Simulation summary

orthorhombic La$_{3}$Au$_{4}$Zn$_{4}$ in No. 71; DFT-r2SCAN; formation energy -0.68 eV atom⁻¹